{"formula": "CdGeN2", "sg": "Pca2_1, no. 29", "xc": "an optimally tuned hybrid (PBE-based)", "short-range HFX fraction α_SR (tuned) [%]": 19.3, "second central moment of the Wannier function used in the tuning procedure [Å²]": 1.55}
{"formula": "Sr2Hf2Ta2O11", "sg": "C2/c, no. 15", "xc": "hybrid DFT (HSE06)", "theoretical E_gap [eV]": 5.1}
{"formula": "LiGeCl3", "sg": "P63", "xc": "DD-RSH-CAM with spin-orbit coupling", "theoretical E_gap [eV]": 5.0}
{"formula": "CsNb2Cl7", "sg": "Fdd2, no. 43", "xc": "hybrid DFT (HSE06)", "magnetization M [μB per atom]": 0.0}
{"formula": "GdMgZn2", "sg": "Fm-3m, no. 225", "xc": "DFT (r2SCAN)", "theoretical E_gap [eV]": 0.0}
{"formula": "MnO(SeO4)", "sg": "C2/c", "xc": "r2SCAN+U", "max. AM spin splitting [eV]": 0.21, "average AM spin splitting [eV]": 0.045, "energy gain of the most stable altermagnetic configuration over the lowest non-altermagnetic one [meV per magnetic atom]": 0.3}
{"formula": "Zr4H", "sg": "Pm-3m, no. 221", "xc": "DFT (r2SCAN)", "magnetization M [μB per atom]": 0.0}
{"formula": "PbMgO3", "sg": "R-3", "xc": "DFT (r2SCAN)", "calculated density [g cm⁻³]": 7.61, "decomposition energy (negative if stable) [meV per atom]": 20, "cohesive energy (E_coh) [eV per atom]": 4.38}
{"formula": "Sb3O4Cl", "sg": "P2/c, no. 13", "xc": "DFT (PBE)", "calculated density [g cm⁻³]": 5.01, "decomposition energy (negative if stable) [meV per atom]": -1, "cohesive energy (E_coh) [eV per atom]": 4.00}
{"formula": "La2S3", "sg": "Pnma", "experimental value": "La2S3 (phase not stated): band gap 2.77 eV", "xc": "hybrid DFT (HSE06)", "theoretical E_gap [eV]": 1.7}
{"formula": "Nb2CuGa3", "sg": "P6_3/mmc, no. 194", "xc": "DFT (r2SCAN)", "magnetization M [μB per atom]": 0.0}
{"formula": "Sc4ZrAlSi4", "sg": "Amm2, no. 38", "xc": "DFT (PBE)", "formation energy per atom [eV per atom]": -0.8}